Simulation summary

MgLa₄Zn (P4/mmm, No. 123), Sn substituting for Mg (Sn_Mg), 1-in-4 replacement by GGA-PBEsol => average DOS within approximately ±0.4 eV of the Fermi level 1.218 states/eV per atom
Heusler MnCo2Si (Fm-3m), As substituting for Si, 1 in 8 by r2SCAN+rVV10 => average DOS within approximately ±0.4 eV of the Fermi level 0.287 states/eV per atom, spin polarisation in the vicinity of the Fermi level 89.22 %, net magnetic moment of the simulation cell (spin only) 41 μB, largest local magnetic moment (spin contribution) 3.208 μB
Ta₄InC₃ (P6₃/mmc, No. 194), Ge substituting for C (Ge_C) (site 1 of 2), 16.7% Ge doping by HSE => average DOS within approximately ±0.4 eV of the Fermi level 0.338 states/eV per atom
AlB2-type NbB₂ (P6/mmm, No. 191) by rev-vdW-DF2 => average DOS within approximately ±0.4 eV of the Fermi level 0.344 states/eV per atom